Computed values

Task: estimate the DFT (r2SCAN) result for the point defect S_Si in diamond cubic Si (charge state +2) (remark: such values missed their lab check; one k-point can split like atoms by about 0.3 eV; the frozen core may make Si's shifts 10 to 20% too large).
Answer: initial-state Si 2p core-level binding-energy shift relative to the perfect crystal, averaged over 4 atoms 2.4 Å from the defect center 1.60 eV, initial-state Si 2p core-level binding-energy shift relative to the perfect crystal, averaged over 2 atoms 3.8 Å from the defect center 0.64 eV and initial-state Si 2p core-level binding-energy shift relative to the perfect crystal, averaged over 10 atoms 3.9 Å from the defect center 0.64 eV

Task: estimate the DFT (r2SCAN) result for the B_Si-Liᵢ associate in alpha-quartz SiO₂ (charge state 0) (remark: such values missed their lab check).
Answer: initial-state Si 2p core-level binding energy shift relative to the pristine crystal, averaged over 2 atoms at 3.6 Å from the defect center (higher value of 2 inequivalent site types at that distance) 0.29 eV, Si 2p binding energy shift relative to defect-free bulk in the initial-state approximation (single atom 3.9 Å from the defect centre) 0.60 eV and O 1s binding energy shift relative to defect-free bulk in the initial-state approximation (single atom 5.0 Å from the defect centre) 0.38 eV

Q: What does DFT (r2SCAN) give for the point defect W_Si in 4H-SiC (P6₃mc) (4H phase, q = +2, Si lattice site with 4 Si–C distances of 1.88–1.89 Å) (remark: such values missed their lab check; the frozen core may make Si's shifts 10 to 20% too large)?
A: The initial-state Si 2p core-level binding-energy shift relative to the perfect crystal, averaged over 9 atoms 3.1 Å from the defect center is 0.95 eV and the Si 2p binding energy shift relative to defect-free bulk in the initial-state approximation (single atom 3.2 Å from the defect centre) is 0.97 eV.

Task: estimate the DFT (r2SCAN) result for the point defect Ge_N in β-Si₃N₄ (+3 charge state, on the nitrogen site with 3 silicon neighbors between 1.73 and 1.74 Å) (remark: such values missed their lab check; the frozen core may make Si's shifts 10 to 20% too large).
Answer: initial-state Si 2p core-level binding-energy shift relative to the perfect crystal, averaged over 2 atoms 2.1 Å from the defect center 1.57 eV, Si 2p binding energy shift relative to defect-free bulk in the initial-state approximation (single atom 2.6 Å from the defect centre) 2.32 eV and initial-state Si 2p core-level binding-energy shift relative to the perfect crystal, averaged over 2 atoms 3.5 Å from the defect center 1.77 eV

Task: estimate the DFT (r2SCAN) result for the O_N-Va_N associate in N2 O1 Si2 (Cmc2₁) (charge state 0) (remark: such values missed their lab check; the frozen core may make Si's shifts 10 to 20% too large).
Answer: Si 2p binding energy shift relative to defect-free bulk in the initial-state approximation (single atom 3.6 Å from the defect centre) 0.21 eV

Task: estimate the DFT (r2SCAN) result for the point defect Va_O in zircon-type ZrSiO₄ (charge state 0) (remark: such values missed their lab check; the frozen core may make Si's shifts 10 to 20% too large).
Answer: Si 2p binding energy shift relative to defect-free bulk in the initial-state approximation (single atom 1.4 Å from the defect centre) -0.47 eV, Si 2p binding energy shift relative to defect-free bulk in the initial-state approximation (single atom 3.3 Å from the defect centre) 0.04 eV and Si 2p binding energy shift relative to defect-free bulk in the initial-state approximation (single atom 4.0 Å from the defect centre) 0.16 eV

Task: estimate the DFT (r2SCAN) result for the point defect P_Ge in zinc blende SiGe (F4̄3m) (ordered alloy, charge state +1) (remark: such values missed their lab check; one k-point can split like atoms by about 0.3 eV; the frozen core may make Si's shifts 10 to 20% too large).
Answer: initial-state Si 2p core-level binding-energy shift relative to the perfect crystal, averaged over 4 atoms 2.4 Å from the defect center 0.77 eV